DFT results

Within DFT (LDA), the (112̄0) Cd1 Mg1 Te2 surface (space group P3m1) (d_slab = 4.6 Å) is found to have a VBM depth below vacuum of 6.02 eV.

Within DFT-PBEsol, the (11-20) surface of Cs2HF (space group R-3m) (8.6 Å film) is found to have a VBM depth below vacuum of 3.07 eV.

Within r2SCAN+rVV10, a sheet of rucklidgeite (PbBi2Te4) (space group R-3m) (2 layers) is found to have a VBM depth below vacuum of 5.19 eV.

Within DFT-PBE, the (001) As1 In1 surface (space group Pa3̄) (d_slab = 7.5 Å) (remark: doubtful: the cells may differ in a second way, such as a distortion that only some of them made, so their differences needn't come from the stated change) is found to have a VBM depth below vacuum of 5.10 eV. In the lab, As1 In1 (F-43m) shows an ionisation energy of 5.3 eV (photoemission threshold).

Within HSE06@PBE, the (010) O4 Si1 Sn1 surface (space group Cmmm) (d_slab = 9.8 Å) is found to have a VBM depth below vacuum of 8.33 eV.

Within PBE+D3, a freestanding sheet of Ga3 In1 Se4 (space group Cm) (number of layers: 2) (remark: doubtful) is found to have a VBM depth below vacuum of 5.52 eV.

the (010) brookite TiO₂ surface (d_slab = 13.8 Å) was studied in PBE+U, where its VBM depth below vacuum equals 7.66 eV. In the lab, TiO2 (phase not stated) shows an ionisation energy of 7.3 eV.

the (100) Bi1 Br1 Cd1 S2 surface (space group C2/m) (d_slab = 6.6 Å) was studied in HSE06@PBE, where its VBM depth below vacuum equals 5.69 eV.

Within DFT-PBE, a (001) thin film of Cl1 In1 (thickness ≈ 9 Å, Au substituted for the outermost In) is found to have a VBM depth below vacuum of 6.37 eV.

The (0001) surface of LuF3 (space group P-3c1) (10.3 Å film) was studied in DFT-PBEsol, where its VBM depth below vacuum equals 8.83 eV.

A freestanding sheet of O4 Pb1 Sn3 (space group Pmm2) (number of layers: 2) was studied in HSE06@PBE (remark: doubtful), where its VBM depth below vacuum equals 5.43 eV.

the (112̄0) Al1 In3 N4 surface (space group P3m1) (d_slab = 3.4 Å) was studied in DFT-PBEsol, where its VBM depth below vacuum equals 5.59 eV.

the (112̄0) Ga2 N1 P1 surface (space group R3m) (d_slab = 5.3 Å) was studied in DFT-PBEsol, where its VBM depth below vacuum equals 5.22 eV.

Within DFT (LDA), a freestanding sheet of Sb2 Sn1 Te4 (space group R3̄m) (1 monolayer) is found to have a VBM depth below vacuum of 5.09 eV.

Within DFT-PBE, the (112̄0) Cd2 Se2 Te3 Zn3 surface (space group R3m) (d_slab = 6.6 Å) is found to have a VBM depth below vacuum of 5.45 eV.

The (110) surface of ScAlN2 (space group P4/mmm) (10.7 Å film) was studied in hybrid DFT (HSE06), where its VBM depth below vacuum equals 4.26 eV.